Calculated properties

[r²SCAN+rVV10 with HSE06 band edges] Rb2AgNbS4 in Fddd, No. 70, V_Nb, growth conditions giving the lowest defect formation energy (remark: further charges may be stable): defect formation energy at the valence band maximum (q = -4) = 13.90 eV
[r²SCAN+rVV10 with HSE06 band edges] Al4(P2S6)3 in C2, No. 5, Se_S, 4c position, (x, y, z) = (0.08, 0.18, 0.23), growth chemical potentials minimizing the defect's E_form (remark: further charges may be stable): defect formation energy at the valence band maximum (q = 0) = 0.02 eV
[r²SCAN with HSE06 band edges] CuInSiS4 in I-4, Al on Si's site, in the growth that favours it most: defect formation energy at the valence band maximum (q = +1) = 1.61 eV, defect formation energy at the valence band maximum (q = 0) = 0.70 eV, defect formation energy at the valence band maximum (q = -1) = 1.54 eV
[r²SCAN+rVV10 with HSE06 band edges] InSiTe3 in C2/m, No. 12, V_In, growth conditions giving the lowest defect formation energy (remark: further charges may be stable): defect formation energy at the valence band maximum (q = +3) = 1.24 eV, defect formation energy at the valence band maximum (q = +2) = 1.15 eV, defect formation energy at the valence band maximum (q = +1) = 1.32 eV, defect formation energy at the valence band maximum (q = 0) = 1.91 eV, defect formation energy at the valence band maximum (q = -1) = 2.52 eV, defect formation energy at the valence band maximum (q = -2) = 2.90 eV
[r²SCAN with HSE06 band edges] BaAgSeF in P4/nmm, No. 129, Sr_Ag, growth conditions giving the lowest defect formation energy (remark: further charges may be stable): defect formation energy at the valence band maximum (q = +1) = 0.90 eV, defect formation energy at the valence band maximum (q = -1) = 5.57 eV
[r²SCAN+rVV10 with HSE06 band edges] CuCdAlTe3 in Cm, No. 8, Mg_Al, growth conditions giving the lowest defect formation energy (remark: further charges may be stable): defect formation energy at the valence band maximum (q = -1) = 0.64 eV
[r²SCAN with HSE06 band edges] ZnBeSi2N4 in I-4, No. 82, Be_Zn, growth conditions giving the lowest defect formation energy (remark: further charges may be stable; Its formation energy is below zero at every Fermi level, so either the crystal takes up this defect in bulk, or a competing phase that would limit it isn't listed): defect formation energy at the valence band maximum (q = 0) = -0.12 eV
[r²SCAN+rVV10 with HSE06 band edges] CsAgHfTe3 in P21/m, No. 11, V_Ag, growth conditions giving the lowest defect formation energy: defect formation energy at the valence band maximum (q = 0) = 0.52 eV, defect formation energy at the valence band maximum (q = -1) = 0.55 eV
[r²SCAN+rVV10 with HSE06 band edges] YScSe3 in C2/m, No. 12, H_i, growth conditions giving the lowest defect formation energy: defect formation energy at the valence band maximum (q = +1) = 0.51 eV, defect formation energy at the valence band maximum (q = -1) = 2.92 eV
[r²SCAN with HSE06 band edges] gamma-Ca2SiO4 in Pnma, No. 62, N_O, 4c position, (x, y, z) = (0.41, 0.25, 0.25), growth chemical potentials minimizing the defect's E_form: defect formation energy at the valence band maximum (q = +1) = 1.06 eV, defect formation energy at the valence band maximum (q = 0) = 2.18 eV, defect formation energy at the valence band maximum (q = -1) = 5.01 eV
[r²SCAN with HSE06 band edges] PbTi3O7 in P21/m, No. 11, F_O, 2e position (0.83, 0.25, 0.94), grown under conditions most conducive to this defect (remark: further charges may be stable): defect formation energy at the valence band maximum (q = +1) = -2.21 eV
[r²SCAN with HSE06 band edges] RbTmO2 in R-3m, No. 166, Mg_Tm, growth conditions giving the lowest defect formation energy: defect formation energy at the valence band maximum (q = +1) = 1.41 eV, defect formation energy at the valence band maximum (q = 0) = 1.62 eV, defect formation energy at the valence band maximum (q = -1) = 2.78 eV